DFT results

Q: What does RPBE//rev-vdW-DF2 give for the surface reaction SiH$_{2}$I$_{2}$* → SiH$_{2}$I* + I* on NiSi (111), Ni/Si-terminated, carrying 1.9 EtCp per nm² beforehand (1.54 nm² surface supercell)?
A: The reverse activation barrier from the separately adsorbed products is 1.66 eV and the TS energy vs. gas-phase reactant is 0.39 eV.

Q: What does rev-vdW-DF2 give for the reaction SiH$_{4}$* + F* → SiH$_{3}$* + HF* on Ru(0001) precovered with 11.8 F per nm² (1.02 nm² surface supercell) (remark: this method missed its lab check on clean surfaces' barriers; an adsorbed state may be short-lived; the barrier may be too high, as the path starts above the reactants' lowest state; only an estimate, as no saddle converged)?
A: The reverse activation barrier from the separately adsorbed products is 2.70 eV.

Q: What does RPBE//rev-vdW-DF2 give for SiH$_{4}$* → SiH$_{3}$* + H* on Co/Si-terminated CoSi(100) with 3.4 preadsorbed CH$_{2}$CHCH$_{2}$ per nm² (1.17 nm² surface supercell) (remark: the layer rearranges into a higher form than its reference, and a lower one may exist)?
A: The reverse activation barrier from the separately adsorbed products is 0.22 eV and the TS energy vs. gas-phase reactant is 0.36 eV.

Task: estimate the rev-vdW-DF2 result for CH$_{3}$OH* → CH$_{2}$OH* + H* on Mo(110) already carrying 10.7 × 10¹⁴ O adatoms/cm² (1.12 nm² surface supercell) (remark: this method missed its lab check on clean surfaces' barriers; the layer rearranges into a lower form than its reference; the layer has a lower arrangement that the search missed).
Answer: reverse activation barrier from the separately adsorbed products 1.01 eV